Computed values

corundum (aluminum oxide), C_{O}-Hf_{Al} associate, charge 0, spin 1/2, about C1 symmetry, nucleus: Al with 5 O at 1.83 to 2.09 Å and 1 C at 1.94 Å, 1.94 Å from the atom with the most spin
functional: PBEsol on HSE06 geometries
remark: the isotropic part lacks core polarization
²⁷Al isotropic hyperfine coupling constant: -23.1 MHz
²⁷Al anisotropic hyperfine constant b (A∥ = a + 2b): 2.35 MHz

wurtzite aluminum nitride, Hf_{Al} center, charge -1, spin 1, about Cs symmetry, nucleus: Al with 4 N at 1.81 to 1.90 Å, 3.24 Å from the atom with the most spin, mean of 2 alike
functional: DD-PBE0 on HSE06 geometries
remark: the ground state is unsure; the isotropic part lacks core polarization
²⁷Al isotropic hyperfine coupling constant: 38.3 MHz
²⁷Al anisotropic hyperfine constant b (A∥ = a + 2b): 1.64 MHz

beta-gallium(III) oxide, Al_{Ga}-Ca_{Ga} associate, charge +1, spin 1, on the Ga site with 6 O at a mean 2.00 Å and the Ga site with 6 O at a mean 2.00 Å, about C1 symmetry, nucleus: Al with 6 O at 1.88 to 1.96 Å, part of the defect, 5.24 Å from the atom with the most spin
functional: HSE
remark: the isotropic part lacks core polarization
²⁷Al isotropic hyperfine coupling constant: -8.35 MHz
²⁷Al anisotropic hyperfine constant b (A∥ = a + 2b): 0.62 MHz

zircon (ZrSiO4), Al_{Si}-P_{Si} associate, charge +1, spin 1/2, about Cs symmetry, nucleus: Al with 4 O at 1.71 to 1.81 Å, part of the defect, 1.81 Å from the atom with the most spin
functional: HSE
remark: the isotropic part lacks core polarization
²⁷Al isotropic hyperfine coupling constant: -22.0 MHz
²⁷Al anisotropic hyperfine constant b (A∥ = a + 2b): 1.44 MHz